Simulation summary

Task: estimate the PBEsol + SOC result for A15 Zr3Hg.
Answer: resistivity ρ at 300 K 25.0 uOhm cm

Q: What does DFT-r2SCAN give for Lu4Ir7Ge6 (lutetium iridium germanide) [No. 229]?
A: The resistivity ρ at 300 K is 39.0 uOhm cm.

Q: What does DFT-r2SCAN give for PrNiGa2 intermetallic [No. 65]?
A: The resistivity ρ at 300 K is 38.0 uOhm cm.

Q: What does DFT-r2SCAN give for NbMoNi6 intermetallic [No. 25]?
A: The resistivity ρ at 300 K is 29.0 uOhm cm.

Q: What does DFT-r2SCAN give for ZrTe4 (zirconium telluride) [No. 124]?
A: The resistivity ρ at 300 K is 91.0 uOhm cm.

Q: What does DFT-r2SCAN give for YNi2GaSi (yttrium nickel gallium silicide) [No. 129]?
A: The resistivity ρ at 300 K is 22.0 uOhm cm.

Task: estimate the DFT-PBEsol result for MnAu8 intermetallic [No. 139].
Answer: resistivity ρ at 300 K 13.0 uOhm cm

Task: estimate the DFT-r2SCAN result for Li2AgSn intermetallic [No. 216].
Answer: resistivity ρ at 300 K 9.1 uOhm cm